First-principles data

When the initial uptake of tetrakis(dimethylamido)hafnium after the inhibitor butanethiol (100 Pa; a full layer wherever it stays) on Si0.5Ge0.5(100)-(2×1), with one H on each dimer atom versus amorphous HfO2 with 6.7 OH per nm² (precursor at 10 Pa) is calculated with transition-state theory on HSE06-D3(BJ)//r²SCAN+rVV10 (no better than guessing on published processes) (remark: r2SCAN+rVV10 missed its lab check on sticking probabilities; first steps on ideal surfaces, not a film's selectivity; one patch of a glass that a learned potential made; the limits are for a further step that takes 1 s or no time; this approach missed its lab check on selectivity; uptake on H-terminated SiGe may be too low; uptake on HfO2 may be too low), the low end of the range for log10 of the rate of uptake on H-capped SiGe normalised to that on HfO2 at 150 °C is -1.6, the low end of the range for log10 of the rate of uptake on H-capped SiGe normalised to that on HfO2 at 250 °C is -2.5, the low end of the range for log10 of the rate of uptake on H-capped SiGe normalised to that on HfO2 at 350 °C is -3.0, the log10 relative uptake rate on H-terminated SiGe vs. HfO2 at 150 °C (upper limit) is 5, the log10 relative uptake rate on H-terminated SiGe vs. HfO2 at 250 °C (upper limit) is 5 and the log10 relative uptake rate on H-terminated SiGe vs. HfO2 at 350 °C (upper limit) is 4.9.